At the DFT (PBEsol) level, the band of the Si-O stretch of OH bonded to Hf and Si (one mode per cell) at the reacting site after the step O-H* + HfCp(NMe2)3 → O-Hf(NMe2)3* + CpH on (101)-oriented alpha-cristobalite SiO₂ with 4.9 Q3 Si-OH surface sites per nm² (cell area 1.6 nm²) (remark: not checked against measurements; the product may have lower forms) shows an IR band intensity per simulation cell (electric field along the surface normal) of 120 km/mol.